r2SCAN, for one domain at 0 K run on NaO3 in Imm2 finished: unsigned longitudinal piezoelectric modulus d in the c direction = 20.5 pC/N
r2SCAN, for one domain at 0 K run on Ga1 O3 Sc1 in P6_3cm finished: unsigned longitudinal piezoelectric modulus d in the c direction = 2.5 pC/N
r2SCAN, for one domain at 0 K run on Ca1 Ho2 N4 Zr1 in Fmm2 finished: unsigned longitudinal piezoelectric modulus d in the c direction = 9.1 pC/N
r2SCAN, for one domain at 0 K run on Al1 C1 N1 Si1 in Pmn2_1 finished: unsigned longitudinal piezoelectric modulus d in the c direction = 2.1 pC/N
r2SCAN+rVV10, for one domain at 0 K run on Al2TeS2 in I41md finished: unsigned longitudinal piezoelectric modulus d in the c direction = 3.4 pC/N
r2SCAN+U, for one domain at 0 K run on βI-Li2CoSiO4 finished: unsigned longitudinal piezoelectric modulus d in the c direction = 8.2 pC/N
r2SCAN, for one domain at 0 K run on Ag3 P1 Se4 in Pmn2_1 finished: unsigned longitudinal piezoelectric modulus d in the c direction = 10.4 pC/N
r2SCAN+rVV10, for one domain at 0 K run on Mg3CdS4 in Pmn21 finished: unsigned longitudinal piezoelectric modulus d in the c direction = 11.8 pC/N
r2SCAN, for one domain at 0 K run on orthorhombic Bi2WO6 in Pca2_1 finished: unsigned longitudinal piezoelectric modulus d in the c direction = 30.4 pC/N